Simulation summary

TASK predicts that near-interface N_O in an a-Al2O3/a-In3GaZn2O8 stack (6.9 Å into the amorphous In3GaZn2O8 from interface 1) (remark: one site in one model; the glass itself may hold the carrier; includes a wider rearrangement of the stack; the same calculation in HSE06 missed its lab check) has a transition level above valence band of amorphous In3GaZn2O8 (+5/+3) of 0.47 eV and a transition level above valence band of amorphous In3GaZn2O8 (+3/-1) of 0.76 eV.

HISS gives near-interface Ga_Hf in an a-HfO2/a-In3GaZn2O8 stack (2.0 Å into the amorphous HfO2 from interface 2, at a site bonded to 7 O) (remark: one site in one model; a metastable level in HSE06; involves a charge at which the stack's own anions bond to each other; the same calculation in HSE06 missed its lab check) a transition level above valence band of amorphous In3GaZn2O8 (+1/0) of 2.37 eV.